When the 119Sn Mössbauer spectrum of Ag6SnSb (Pmm2) is calculated with r2SCAN, the isomer shift against CaSnO3 or SnO2 (Sn) is 2.09 mm/s, the quadrupole splitting (Sn) is 0.14 mm/s, the field gradient Vzz (Sn) is -1.62 ×10²¹ V/m² and the field gradient's asymmetry (Sn) is 0.20.
When recoil-free γ-ray resonance absorption by tin-119 in Y2MnSnO6 (R3) is calculated with r2SCAN, the isomer shift against CaSnO3 or SnO2 (Sn) is 0.22 mm/s, the quadrupole splitting (Sn) is -0.17 mm/s, the field gradient Vzz (Sn) is 2.03 ×10²¹ V/m² and the field gradient's asymmetry (Sn) is 0.01.
When the 119Sn Mössbauer spectrum of ScIrPdSn (F-43m) is calculated with r2SCAN, the isomer shift against CaSnO3 or SnO2 (Sn) is 1.30 mm/s and the quadrupole splitting (Sn) is 0.00 mm/s.
When recoil-free γ-ray resonance absorption by tin-119 in SrSnTe3 (Pnma) is calculated with r2SCAN+rVV10, the isomer shift against CaSnO3 or SnO2 (Sn) is 2.33 mm/s, the quadrupole splitting (Sn) is 0.05 mm/s, the field gradient Vzz (Sn) is 0.51 ×10²¹ V/m² and the field gradient's asymmetry (Sn) is 0.98.
We ran r2SCAN+rVV10 on recoil-free γ-ray resonance absorption by tin-119 in Ba4SnSb4 (P4_2/nmc) and found that its isomer shift against CaSnO3 or SnO2 (Sn) is 1.85 mm/s, its quadrupole splitting (Sn) is -0.01 mm/s, its field gradient Vzz (Sn) is 0.099 ×10²¹ V/m² and its field gradient's asymmetry (Sn) is 0.00.
When recoil-free γ-ray resonance absorption by tin-119 in Y6SnSb2Te3 (C2/m) is calculated with r2SCAN+rVV10, the isomer shift against CaSnO3 or SnO2 (Sn) is 1.85 mm/s, the quadrupole splitting (Sn) is -0.09 mm/s, the field gradient Vzz (Sn) is 1.04 ×10²¹ V/m² and the field gradient's asymmetry (Sn) is 0.48.
We ran r2SCAN on the 119Sn Mössbauer spectrum of BeSnN2 (I-42d) and found that its isomer shift against CaSnO3 or SnO2 (Sn) is 1.05 mm/s, its quadrupole splitting (Sn) is -0.17 mm/s, its field gradient Vzz (Sn) is 2.07 ×10²¹ V/m² and its field gradient's asymmetry (Sn) is 0.00.
We ran r2SCAN on recoil-free γ-ray resonance absorption by tin-119 in PMCA CZTS and found that its isomer shift against CaSnO3 or SnO2 (Sn) is 1.63 mm/s, its quadrupole splitting (Sn) is -0.12 mm/s, its field gradient Vzz (Sn) is 1.47 ×10²¹ V/m² and its field gradient's asymmetry (Sn) is 0.00.